DFT results

According to LAK on r²SCAN geometries, an In atom (bonded to 5 O; to 6 O without the defect; 3.83 Å from the defect) at an O vacancy with one H 2.3 Å away (charge -1; as H on metal; the missing O was bonded to 1 In and 3 Zn; the metals nearest to the vacant site are In at 1.5 Å, Zn at 1.7 Å, Zn at 1.9 Å, Zn at 2.4 Å and Zn at 3.4 Å) in amorphous In-Zn mixed oxide with a molar In-to-Zn ratio of 1:1 (remark: such values missed their lab check, which had only other elements; a learned potential made the glass; it may ionize in a larger cell; metals trap two of the electrons, and in HSE06 such forms are almost never as stable as charge +1) has a ¹¹⁵In C_Q of 166 MHz.
According to B3LYP-D4/C-PCM, the first transition state in the aqueous oxidation of the Si-H bond of Si(GeH3)3-H (a cluster model of SiGe) by H2O2 with F⁻ (3 further explicit waters, etchant at 1 mol/L, its parts already together, multistep oxidation; at this point: Si-F forms) has a Si–H distance to the leaving group of 1.481 angstrom, an unsigned wavenumber of the imaginary mode of 104 cm⁻¹, a length of the partially formed Si-F bond of 2.151 angstrom and a bond angle between the attacking and departing groups of 81 degrees.
According to HSE, interstitial Fe in LiNbO3-type lithium metatantalate (remark: a lower state may be missing; this method missed its lab check) has a lowest stable charge state of 0.00 e.
According to r²SCAN, a Zn atom (bonded to 4 O; 2.64 Å from the defect) at an O vacancy holding two H (charge 0; as two H on metals; the missing O was bonded to 1 In and 2 Zn; nearest metals Zn at 2.0 Å, In at 2.1 Å, Zn at 2.3 Å, In at 3.4 Å and In at 3.4 Å) in amorphous In-Zn mixed oxide with a molar In-to-Zn ratio of 2:1 (remark: not checked against measurements; a learned potential made the glass; with the core hole its sign may differ) has an initial-state Zn 1s core-level shift (CLS) from the mean Zn binding energy in the defect-free film of 0.00 eV and a Zn 1s BE shift (initial state only, same atom, defective minus pristine) of -0.30 eV.
At the PBE0-D3(BJ)/SMD//B3LYP-D4 level, HF attack on a SiF3-OSiH3 cluster representing SiO2 with Si–O bond rupture in aqueous medium (1 explicit waters beyond the reactants, c(etchant) = 1 mol/L, associative) (remark: this method missed its lab check) shows a Gibbs free energy of the reactant complex relative to the separated reactants at 25 °C of 22.9 kJ mol⁻¹, a Gibbs free energy of the first transition state (Si-F bond formation and H transfer) relative to the separated reactants at 25 °C of 36.1 kJ mol⁻¹, a free energy of intermediate 1 (adduct) at 25 °C with respect to the separated reactants of 32.7 kJ mol⁻¹, a ΔG(separated reactants → TS2) at 25 °C (H transfer) of 66.2 kJ mol⁻¹ and a Gibbs free energy of the product complex relative to the separated reactants at 25 °C of 24.6 kJ mol⁻¹.
At the HSE06-D3(BJ)//r²SCAN+rVV10 with a ωB97M-V cluster correction level, the etch step H(g) → H (on the site's neighbour Ge), with the surface's Ge-Ge parted (the first reaction of H• near the Ge-Ge back bond of (*Ge)2(*GeBr)GeBr) on Br-terminated Ge(100)-(2×1) (one Br per dimer atom) (A_cell = 1.28 nm²) (remark: r2SCAN+rVV10 missed its lab check on barriers; a lower path may exist; another bond may react more easily; semilocal DFT tends to lower or remove radicals' barriers; the saddle may be that of another motion) shows an activation energy from the adsorbed state of 0.07 eV, an ETS (relative to separated reactants) of 0.04 eV, a reverse barrier of 1.09 eV and an overall Ea (max. rise from any state to a later state) of 0.07 eV.
According to HSE06 ΔSCF on r²SCAN geometries, an O atom (neighbours Zn at 1.98 Å (which has 5 O), In at 2.06 Å (5 O), In at 2.18 Å (5 O); 3.78 Å from the defect) at an O vacancy with one H 4.4 Å away (charge -1; as H on metal; the missing O was bonded to 3 In; the metals nearest to the vacant site are In at 1.5 Å, In at 2.2 Å, Ga at 2.5 Å, In at 2.7 Å and In at 3.5 Å) in non-crystalline In–Ga–Zn oxide with [In]:[Ga]:[Zn] = 3:1:2 (remark: not checked against measurements; a learned potential made the glass; it may ionize in a larger cell; metals trap two of the electrons, and in HSE06 such forms are almost never as stable as charge +1; includes a lasting rearrangement of the glass; without the cell's charged background, about 0.2 eV higher per unit of positive charge) has a XPS chemical shift ΔEb of the O 1s level relative to its mean in the defect-free film of -0.93 eV.
According to RPBE ΔSCF on r²SCAN+rVV10 geometries, a surface Ti atom (bonded to 9 Ti, and to Cl and Si of the adsorbate; 0.1 Å above the adsorbate-free surface's top heavy atom) beside reacted SiMe3Cl (split into C3H7Si (on Ti), 2 × H (on Ti) and Cl (on Ti)) on clean Ti(0001) (surface coverage 0.84 nm⁻²) (remark: its lab check passed, but had no case like this; other products may be lower) has a Ti 2p3/2 binding energy (referenced to the Fermi level, calibrated to one measured line) of 453.83 eV and a Ti 2p3/2 BE shift from the substrate signal of 0.09 eV.
At the rev-vdW-DF2//r²SCAN+rVV10 level, the ligand transfer F* + TiCl4 → Cl* + TiFCl3, which hands Cl to a top Al atom (originally bonded to 2 O and 2 F; already with 2 Cl in place of as many F) on fluorinated α-Al2O3(0001), with 10.2 F per nm² (1.37 nm² cell) (remark: not checked against measurements; the ligand ends on another atom; the starting surface has a lower form) shows a reaction energy ΔE = E(separated products) − E(separated reactants) of 0.00 eV.
At the optB88-vdW on rev-vdW-DF2 geometries level, an ordered monolayer of the carboxylic acid C13H23F3O2 (R-COOH → RCOO* + H*, R = 12,12,12-trifluorododecyl, H* on a surface anion) on adsorbate-free monoclinic HfO2(001) surface (remark: this kind of calculation missed its lab check; at one density or more, includes a rearrangement of the surface) shows a grafting density σ with the lower energy per molecule (tested at 2.53 and 3.79) of 2.53 molecules/nm².
At the PBEsol on HSE06 geometries level, Ga-site Zn adjacent to Ga-site Li in monoclinic gallium sesquioxide (charge 0, spin 1/2, on the Ga site with 4 O at a mean 1.84 Å and the Ga site with 4 O at a mean 1.84 Å, about C1 symmetry, nucleus: Ga with 4 O at 1.83 to 1.86 Å, 3.2 Å from the atom with the most spin) shows a nuclear quadrupole coupling constant (NQCC) of gallium-69 of -14.6 MHz and a net unpaired spin inside the atomic Voronoi polyhedron of -0.001 electrons.
According to HSE, Ga on As's site next to Zn on Ga's site in zinc-blende GaAs in F-43m (in its lowest form at each charge) (remark: the spin is unsure; a charge isn't stable at this strain) has a formation energy relative to the unstrained crystal at -2% biaxial strain in the (001) plane, most stable orientation, defect charge +1, Fermi energy at the valence band edge of 142 meV and a formation energy relative to the unstrained crystal at +2% biaxial strain in the (001) plane, most stable orientation, defect charge +1, Fermi energy at the valence band edge of -10 meV.
According to HSE06 on r²SCAN geometries, an O atom (bonded to 2 In and 2 Ga; 3.17 Å from the defect) at interstitial H (charge -1; as a hydroxyl; nearest metals Ga at 2.5 Å, Zn at 2.5 Å, Zn at 2.6 Å, Ga at 2.7 Å and In at 2.9 Å) in non-crystalline In–Ga–Zn oxide with [In]:[Ga]:[Zn] = 1:3:2 (remark: such values missed their lab check; a learned potential made the glass; metals trap two of the electrons, and in HSE06 such forms are almost never as stable as charge +1; includes a lasting rearrangement of the glass) has a ¹⁷O C_Q of -3.30 MHz.
According to PBEsol on HSE06 geometries, an O vacancy adjacent to Zr-site La in ordered Hf0.5Zr0.5O2 in Pc (polar orthorhombic phase, Hf and Zr in alternate (001) planes, charge 0, spin 1/2, on the O site with 1 Hf and 2 Zr at a mean 2.11 Å, about C1 symmetry, nucleus: La with 7 O at 2.30 to 2.81 Å, part of the defect, 3.71 Å from the atom with the most spin) has a net unpaired spin inside the atomic Voronoi polyhedron of 0.192 electrons.
At the HSE06 ΔSCF level, an O atom (bonded to 2 Si at 1.59 to 1.66 Å with an angle of 149°; 2.7 Å from the defect's centre; 0.7 Å into the amorphous Si4O5N2 from the interface) at a regular Si-Si bond with added F (charge -1; 1.0 Å into the Si from the interface) in a stack of Si(001)–Si4O5N2 interface (remark: atoms' shifts narrowly missed their lab check; one small model of the interface; atoms move off their sites; a bond of the stack has broken) shows a defect-induced shift in the O 1s binding energy of the same atom of -0.96 eV.
At the rev-vdW-DF2 level, the Ru(PF3)2 adsorbate on the Al/Ru-terminated RuAl(110) facet (remark: this method missed its lab check; a pose with a barely broken bond is lower; some starts fell apart, so it may be short-lived) shows a ΔEf [Ru(s), HF(g), PH3(g), H2(g) reference] of -4.60 eV.
According to RPBE//r²SCAN+rVV10, the reaction O(g) → O(surface) on O adsorbed on clean Ir(111), coverage 7.9 nm⁻² (0.76 nm² slab cell) (remark: r2SCAN+rVV10 missed its lab check) has a mean reaction energy between zero coverage and this coverage of -4.10 eV.
According to ωB97M-V/C-PCM//B3LYP-D4, the cleavage of the Si–Si bond in the Si cluster model Si(SiH3)(OH)2-SiH3 by HF in water (2 additional explicit H₂O, etchant at 1 mol L⁻¹, associative reaction path) (remark: this method missed its lab check; the change with temperature is unreliable) has a log₁₀(k_TST/s⁻¹) per bond (80 °C, [etchant] = 1 M) of -2.3.
According to transition-state theory with Eckart tunneling on r²SCAN-D4//ωB97X-D3(BJ), the reaction of MoO2(CH3O)Br with CH3OH to form MoO2(CH3O)2 and HBr in the gas phase (remark: the same calculation in ωB97M-V missed its lab check on rates) has a log₁₀[k∞(100 °C)/(cm³ molec⁻¹ s⁻¹)] of -17.1, a log₁₀[k∞(200 °C)/(cm³ molec⁻¹ s⁻¹)] of -16.6, a log₁₀[k∞(300 °C)/(cm³ molec⁻¹ s⁻¹)] of -16.3 and a log₁₀[k∞(400 °C)/(cm³ molec⁻¹ s⁻¹)] of -16.0.
At the HSE level, Ge on Hf's site near the interface of monoclinic HfO2(001) on amorphous SiO2 (depth 0.5 Å into m-HfO2 measured from interface 2, 7 O neighbours) (remark: one site in one model; includes a wider rearrangement of the stack; this method missed its lab check) shows a defect effective U parameter centered on charge state 0 of 3.94 eV.
At the r²SCAN molecular dynamics level, one impact of a neutral 25 eV Ar atom on (2×1)-reconstructed Si0.5Ge0.5(100) surface with every dimer atom capped by a single Cl (vertical incidence, aimed 0.1 Å from the highest Si, line passing 0.64 Å from an Cl at z = +1.9 Å and 0.10 Å from an Si at z = 0 (z up from the top), slab 0 K, depth below the host's top atom, negative above) (remark: one trajectory, not a mean) shows a projectile depth position (t = 43.1 fs) of -2.63 angstrom, a projectile depth position (t = 60.6 fs) of -2.36 angstrom, a projectile depth position (t = 129.9 fs) of -2.26 angstrom, a projectile depth position (t = 255.3 fs) of -3.19 angstrom, a projectile depth position (t = 381.3 fs) of -4.48 angstrom and a projectile depth position (t = 465.3 fs) of -5.44 angstrom.
According to DD-r²SCAN + one-dimensional multiphonon theory with HSE06 coupling, Cd-site Tc in cadmium(II) telluride (spin state with total moment 4 μB for defect charge +1 and 5 μB for defect charge 0) (remark: the spin is unsure; from an extrapolated curve; near or past the s-wave limit, so it only shows fast capture; such values missed their lab check badly, and real capture can be far faster) has a hole-capture cross section of the 0 charge state at 300 K, direct multiphonon process of 1.1e-13 cm².
At the HSE level, an O vacancy adjacent to La-site Y in A-type lanthanum sesquioxide (most favourable atomic arrangement for each defect charge) (remark: not checked against measurements) shows an Ω_rel for q = +2 with EF at the valence-band maximum of -2.2 Å3, a defect relaxation volume in charge state +2 at EF = E_CBM of -0.5 Å3, a ∂E^f/∂ε_biax, (001) plane, tensile ε > 0, q = +2, EF = VBM of 102 meV/% and a slope of defect formation energy vs. tensile strain, uniaxial stress along [100], charge +2, Fermi level at the valence band edge of 17 meV/%.
At the r²SCAN+rVV10 level, a surface Cu atom (bonded to 9 Cu, and to Zr of the adsorbate; 0.1 Å above the adsorbate-free surface's top heavy atom) beside intact adsorbed Zr(NMe2)4 on clean Cu(111) (surface coverage 0.67 nm⁻²) shows a lower end of the Cu–Cu bond-length range of 2.46 angstrom, a d_max(Cu–Cu) of 2.59 angstrom and an interatomic distance of the Cu-Zr bond (substrate to adsorbate) of 3.04 angstrom.